Calculated properties

layered Ruddlesden-Popper perovskite Sr3Ti2O7, stress-free, space group I4/mmm, the ideal Ruddlesden-Popper cell's axes a ≤ b; LDA (remark: not checked against measurements); average cation–anion–cation bond angle between linked octahedra 178.5 deg
non-crystalline In–Ga–Zn oxide with [In]:[Ga]:[Zn] = 1:2:1, O atom (bonded to 1 Ga and 2 Zn; 2.35 Å from the defect) at an O vacancy (charge 0; the missing O was bonded to 1 In and 2 Ga; nearest metals Ga at 1.4 Å, In at 1.7 Å, Ga at 2.9 Å, Zn at 3.3 Å and Ga at 3.4 Å); HSE06 on r²SCAN geometries (remark: such values missed their lab check; a learned potential made the glass); ¹⁷O quadrupole coupling C_Q (eQV_zz/h) -3.39 MHz
3C-gallium phosphide, Ga interstitial (Ga(i)), charge +1, atom: P with 5 Ga at 2.37 to 2.75 Å, 2.8 Å from the defect; HSE06 ΔSCF on r²SCAN geometries (remark: such values missed their lab check, which had only other elements); P 2p BE shift vs. pristine crystal 0.40 eV
copper dialuminide (CuAl2) (space group I4/mcm), (310) surface plane, outer planes as cut: Cu2/Al/Al/Al at depths of 0.0/0.3/0.4/1.6 Å, axes: 6.0 × 6.0 × 4.9 Å; RPBE//rev-vdW-DF2 (remark: not checked against measurements); surface formation energy (at mid-range chemical potentials) 1.3 J/m^2
a-InGaZnO4 at a low density of 4.75 g/cm³, O atom (bonded to 1 In, 1 Ga and 1 Zn at 1.81 to 2.07 Å), defect-free, quenched sample 8; HSE06 on r²SCAN geometries (remark: such values missed their lab check; a learned potential made the glass); ¹⁷O quadrupole coupling C_Q (eQV_zz/h) 5.36 MHz
alpha-MoSi2 (space group I4/mmm), Ta on Mo's site; PBEsol (remark: not checked against measurements); lowest eigenvalue of the elastic dipole tensor (positive for lattice expansion) 2.9 eV; median of the three elastic dipole tensor eigenvalues (positive when the crystal tends to expand) 2.9 eV; highest principal component of the elastic dipole tensor, P_max (positive for expansion of the host) 7.0 eV
non-crystalline In–Ga–Zn oxide with [In]:[Ga]:[Zn] = 4:2:3, O atom (bonded to 1 In and 2 Ga; 2.60 Å from the defect) at an O vacancy holding one H (charge -1; as H on metal; the missing O was bonded to 1 In, 1 Ga and 2 Zn; nearest metals Zn at 1.6 Å, In at 2.0 Å, In at 2.2 Å, Zn at 2.3 Å and Ga at 3.0 Å); HSE06 on r²SCAN geometries (remark: such values missed their lab check; a learned potential made the glass; it may ionize in a larger cell; metals trap two of the electrons, and in HSE06 such forms are almost never as stable as charge +1); ¹⁷O quadrupole coupling C_Q (eQV_zz/h) 5.35 MHz
clean Cu(111) surface, TiBr4 adsorbed, 0.88 nm² cell; r²SCAN+rVV10; change in the cell's dipole moment on adsorption (positive if its positive end points outward) 0.07 e Å; ΔΦ -0.14 eV; zero-point correction to the adsorption energy, ΔE_ZPE -0.01 eV; adsorption entropy from harmonic vibrational frequencies at 250 °C and 1 bar -173 J/(mol K)
P21/c ZrO2 with 18.8% of the cations replaced by Sb, charge-balanced by O vacancies at 4.69% site concentration, stress-free, one quasi-random Zr26Sb6O61 cell; r²SCAN+rVV10 (remark: not checked against measurements); computed Eg (counting any defect levels) 2.1 eV
gas-phase formation of RhH(CH2CHCH2)2 and AlH2(CH2CHCH2) from Rh(CH2CHCH2)3 and AlH3 via ligand exchange; ωB97X-D3(BJ); molar reaction entropy ΔrS at T = 298 K and p = 1 bar 46.4 J/(mol K); reaction zero-point energy change ΔE_ZPE 1.0 kJ mol⁻¹
calcium-doped Hf0.5Zr0.5O2 in the polar Pca2_1 phase, Ca on 9.38% of cation sites with compensating V_O on 4.69% of O sites, stress-free, one quasi-random Zr15Hf14Ca3O61 cell; HSE06 (remark: the polar phase is strongly distorted; a more distorted form of the stress-free polar phase is lower; the cell is held, and may deform if free; linear only in small fields); orientationally averaged static dielectric constant, clamped cell 33.3; static k value along the long a-axis at fixed strain 20.9; ε22^S (static) 25.4; clamped static relative permittivity along the polar axis c 53.6
hydroxylated monoclinic HfO2(-111), with 2.3 terminal OH and 2.3 bridging OH per nm², surface O atom (bonded to Hf, and to Hf of the adsorbate; accepting an H bond from O; level with the adsorbate-free surface's top heavy atom) beside the adsorbed product of the step O-H* + Hf(NEtMe)4 → O-Hf(NEtMe)3* + HNEtMe, coverage 0.76 per nm²; HSE06 ΔSCF on r²SCAN+rVV10 geometries (remark: its lab check passed, but had no case like this; the product may have lower forms); O 1s XPS binding energy referred to the vacuum level of the surface before adsorption and calibrated to a single measured peak 534.93 eV; ΔEB(O 1s) relative to the substrate line -0.27 eV